First-principles data

Task: estimate the r2SCAN meta-GGA result for rhombohedral Ca₂RhCu₃ (R3̄m).
Answer: density ρ 6.15 g/cm^3, ΔE vs. competing phases -23 meV per atom, E_coh 3.81 eV/atom and DOS at E_F 0.32 per eV per atom

Q: What does r2SCAN meta-GGA give for wurtzite CdS (P6₃mc)?
A: The density ρ is 4.72 g/cm^3, the ΔE vs. competing phases is -416 meV per atom and the E_coh is 2.82 eV/atom.
Experimentally, it has a density of 4.82 g/cm³ (greenockite, hexagonal) and a cohesive energy of 128 kcal/mol.

Q: What does r2SCAN meta-GGA give for BiCuOS (P4/nmm)?
A: The density ρ is 8.29 g/cm^3, the ΔE vs. competing phases is -27 meV per atom and the E_coh is 3.76 eV/atom.

Q: What does r2SCAN meta-GGA give for monoclinic ZnBe₂Te₃ (Cc)?
A: The density ρ is 5.27 g/cm^3, the ΔE vs. competing phases is 10 meV per atom and the E_coh is 3.14 eV/atom.

Q: What does r2SCAN+rVV10 give for Cu2CdSnTeSe3 (Cm)?
A: The density ρ is 5.88 g/cm^3, the ΔE vs. competing phases is 21 meV per atom, the E_coh is 3.34 eV/atom and the DOS at E_F is 0.00 per eV per atom.

Task: estimate the r2SCAN meta-GGA result for thortveitite-type In2Ge2O7 (C2/m).
Answer: density ρ 5.64 g/cm^3, ΔE vs. competing phases 12 meV per atom and E_coh 4.75 eV/atom

Task: estimate the r2SCAN meta-GGA result for rhombohedral Th₃AsN₃ (R3̄).
Answer: density ρ 8.86 g/cm^3, ΔE vs. competing phases 3 meV per atom and E_coh 6.83 eV/atom

Task: estimate the r2SCAN meta-GGA result for GaP.
Answer: density ρ 4.13 g/cm^3, ΔE vs. competing phases -459 meV per atom and E_coh 3.64 eV/atom
As measured, GaP (F-43m) has a density of 4.13 g/cm³ (theoretical density) and a cohesive energy of 3.69 eV per atom (sphalerite, 298 K, atomization enthalpy, mass spectroscopy).